When Ir3Al3Si in R-3m, #166 (on the lattice of Co3Al3Si) is calculated with optB86b-vdW, the calculated band gap is 0.00 eV.
When Fe6PtPdAg2 in P4mm is calculated with MACE-MPA-0 (machine-learned potential), the bulk modulus is 141 GPa.
When NbMoB2 in Amm2 is calculated with hybrid DFT (HSE06) (remark: doubtful: it includes the strain energy of another functional's geometry), the formation energy is -0.75 eV per atom.
When Fe4PtPd in F-43m, #216 (+2% uniaxial strain along [001]) is calculated with DFT (LDA), the density of states within about 0.2 eV of the Fermi level is 0.797 states/eV per atom, the spin polarisation near the Fermi level is -4.52 %, the largest spin moment on one atom is 2.179 μB, the energy relative to the unstrained cell is 3.218 meV/atom and the uniaxial stress, positive in tension is 4.567 GPa.
When RbVS2O8 in C2/m, #12 is calculated with DFT (r2SCAN), the mean distance from the Rb site to its 10 nearest neighbours is 3.061 Å.
We ran DFT (r2SCAN) on La4Ni6Au2SiGe7 in I-42m, #121 and found that its formation energy is -0.70 eV per atom.
We ran DFT (r2SCAN) on Zr4MoN4 in I4/m, #87 (+0.75% biaxial strain in the (001) plane) and found that its calculated band gap is 0.00 eV.
When PtCd3 in I4/mmm, #139 is calculated with DFT (r2SCAN), the formation energy is -0.25 eV per atom.
We ran hybrid DFT (HSE06) on HfFe2Ge in Fm-3m and found that its formation energy is 0.03 eV per atom.
We ran DFT (LDA) on MnCo2B4 in Immm, #71 and found that its formation energy is -0.42 eV per atom.
We ran SevenNet-l3i5 (machine-learned potential) on IrBi2 in C2/m, #12 and found that its volume is 26.4 Å³ per atom.
When Sb2S7 in P-1, #2 (-1% biaxial strain in the (001) plane) is calculated with HSE06+D3(BJ), the calculated smallest direct gap is 1.958 eV.
We ran BLYP on Y3O4Br in P4/mmm, #123 and found that its calculated smallest direct gap is 2.392 eV.
We ran DFT-PBEsol on Rb2SnH5F in I4mm, #107 (+0.75% uniaxial strain along [100]) and found that its hole mass (harmonic mean over directions) is 0.962 m_e, its median energy of the optical transitions is 7.087 eV, its energy relative to the unstrained cell is 0.019 meV/atom and its uniaxial stress, positive in tension is 0.154 GPa.
We ran r2SCAN+rVV10 on VSn2PtS8 in P2/m, #10 (-1.2% uniaxial strain along [100]) and found that its magnetic moment is 0.08 μB per atom.
We ran DFT-PBEsol on PdAu2In in P3m1, #156 (-2.25% uniaxial strain along [11-20]) and found that its density of states within about 0.2 eV of the Fermi level is 0.348 states/eV per atom, its mean Fermi velocity is 7.576 10⁵ m/s and its uniaxial stress, positive in tension is -0.218 GPa.
We ran DFT (LDA) on RbPrS2 in R-3m, #166 (-0.75% biaxial strain in the (0001) plane) and found that its calculated band gap is 0.00 eV.
When Ta6V2Pt in Immm, #71 is calculated with PET-OMAD-S (machine-learned potential), the volume is 16.4 Å³ per atom.
We ran SevenNet-l3i5 (machine-learned potential) on NbPd2 in Immm, #71 (at 9 GPa) and found that its volume is 15.4 Å³ per atom.
When RbTaF6 in R-3m, #166 is calculated with DD-r2SCANH, the calculated smallest direct gap is 12.50 eV and the median energy of the optical transitions is 19.14 eV.
When K2BaSnI6 in R3, #146 (at 1 GPa) is calculated with GLLB-SC, the calculated band gap is 4.55 eV.
When Sc4BSb2 in I4/mmm, #139 (-3% biaxial strain in the (100) plane) is calculated with rSCAN, the calculated band gap is 0.00 eV.
We ran SevenNet-l3i5+D3(BJ) (machine-learned potential) on C4H12Br4FeN in F-43m, #216 and found that its lowest optical phonon at the zone centre (negative if imaginary) is 38.35 cm⁻¹.
When BaTiSn2O6 in P4mm, #99 is calculated with MACE-MPA-0 (machine-learned potential) (remark: doubtful: it relaxed to a cell whose proportions differ from the given one's by over 8%; without LO-TO splitting), the highest zone-center phonon is 759 cm⁻¹.